Calculated properties

Compound  Space group  Case  Theory  Remark  Result
SiMe3(NHSiMe3) adsorbed on bare wurtzite ZnO(10-10)  -  coverage 0.54 per nm², intact  r²SCAN+rVV10  not checked against measurements; at best metastable, as a reacted form is lower in r2SCAN+rVV10  adsorption energy (negative if bound) -1.74 eV
initially bare diamond(100), with symmetric dimers (2×1), after adsorbing 4.0 HF per nm²  -  reaction HF(g) → HF(surface, split or whole), 1.01 nm² cell  HSE06//r²SCAN+rVV10  r2SCAN+rVV10 missed its lab check on metals; r2SCAN+rVV10's magnetism here may be an artefact  mean reaction energy (from zero up to this coverage) -3.21 eV; mean reaction energy (from 1.0 per nm² up to this coverage) -3.22 eV
Si2N2O  Cmc21, no. 36  Fe_i defect, in the lowest-lying minimum on its diffusion path  PBEsol  the supercell may bias an open shell's anisotropy; not checked against measurements  lowest principal value of the elastic dipole (positive if it expands the crystal) (charge +2, Fermi level at the valence band top) -13.8 eV; middle principal value of the elastic dipole (positive if it expands the crystal) (charge +2, Fermi level at the valence band top) -11.7 eV; highest principal value of the elastic dipole (positive if it expands the crystal) (charge +2, Fermi level at the valence band top) -8.1 eV
4H-SiC  -  Ti_Si–Cl_C center, 4H, charge state +2, S = 1/2, C(k) and Si(k) sites, approx. Cs symmetry  PBEsol on HSE06 geometries  -  net spin on all the C atoms 0.17 electrons; net spin on all the Cl atoms 0.04 electrons; net spin on all the Si atoms 0.23 electrons; net spin on all the Ti atoms 0.55 electrons
bare Au(111)  -  ordered monolayer of the amine C4H11N (R-NH2 → RNH2*, R = butyl), 3.92 molecules per nm², 2 per cell  optB88-vdW on rev-vdW-DF2 geometries  not checked against measurements; without the herringbone reconstruction; not every molecule is bonded to the surface  reaction energy per molecule (from the uncoated surface and the gas, negative if favourable) -1.05 eV
gaseous Zr(NMe2)3(SMe)  -  name: tris(dimethylamido)(methanethiolato)zirconium  binary-encounter-Bethe (BEB) theory on Hartree-Fock orbitals with an ωB97M-V threshold  not checked against measurements  total electron-impact ionization cross section at 50 eV 32.0 Å²; total electron-impact ionization cross section at 70 eV 33.9 Å²; total electron-impact ionization cross section at 100 eV 33.0 Å²; total electron-impact ionization cross section at 200 eV 26.1 Å²; total electron-impact ionization cross section at 500 eV 15.2 Å²; total electron-impact ionization cross section at 1000 eV 9.23 Å²
Pt2Si  I4/mmm  free-standing 0.63 nm diameter [001] nanowire, 12 atoms per repeat, as Pt8Si4  PBEsol + non-self-consistent spin-orbit coupling on rescaled r²SCAN geometries  -  density of states at the Fermi level 0.604 states/(eV atom)
NiSi2  Fm-3m, no. 225  randomly distributed substitutional Cu on Si sites, Si-site fraction 4%, overall site fraction 2.9/100  r²SCAN on PBEsol geometries  -  density of states at the Fermi level 0.24 states/(eV atom)
cyclo[C(CH2CH3)CH2CH2CH2CH] adsorbed on Al/Ru-terminated RuAl(110)  -  -  optB88-vdW//rev-vdW-DF2  the same calculation in rev-vdW-DF2 missed its lab check  adsorption energy (negative if bound) -1.39 eV; formation energy (against CH4(g) and H2(g)) 4.49 eV
pre-reactive complex for the protonolysis reaction Ti(NH2)2Cl2 + NH3 → Ti(NH2)3Cl + HCl in the gas phase  -  in the singlet electronic state  r²SCAN-D4//ωB97X-D3(BJ)  not checked against measurements  enthalpy at 298 K relative to the separated reactants -56.9 kJ/mol
an O vacancy with added N near the interface of amorphous SiO2 on amorphous InGaZnO4 (model 2)  -  0.5 Å into the amorphous SiO2 from interface 2  HSE06  one site in one model; this method missed its lab check  isotropic N-14 hyperfine coupling of the atom with the most spin (charge state +4) 30.6 MHz
As2Se3 in non-crystalline form  -  reaction As-Se + NH3 → As-NH2 + H-Se of one molecule with one As-Se bond, one bond selected for low ETS, r = 2.46 Å, CN(attacked As) = 3 Se, CN(leaving Se) = 2 As, θ(As–Se–As) = 91°  transition-state theory on r²SCAN+rVV10  not checked against measurements; a learned potential made the glass; no tunnelling or back reaction  log10 of the prefactor in s⁻¹ (including the zero-point term, 25 °C) 13.9; log10 of the rate constant in s⁻¹ (once the molecule is beside the bond, 400 °C) 5.1; log10 of the rate per bond in s⁻¹ (in equilibrium with the gas at 1 bar, 400 °C) 0.3; log10 of the prefactor in s⁻¹ (including the zero-point term, 400 °C) 12.5; log10 of the rate constant in s⁻¹ (once the molecule is beside the bond, 900 °C) 7.9; log10 of the rate per bond in s⁻¹ (in equilibrium with the gas at 1 bar, 900 °C) 2.5